| Compound | Symmetry | Theory | Remark | Result |
|---|---|---|---|---|
| TaNbSe₂S₄ | P2₁/m | r2SCAN+rVV10 | - | crystal density 5.91 g/cm^3; energy above the convex hull of competing phases 41 meV atom⁻¹; cohesive energy per atom 4.98 eV per atom; density of states at the Fermi level 0.35 per eV per atom |
| YbCuSi | P6₃/mmc | r2SCAN meta-GGA | the magnetic order is undecided | net spin moment 0.00 μB/atom |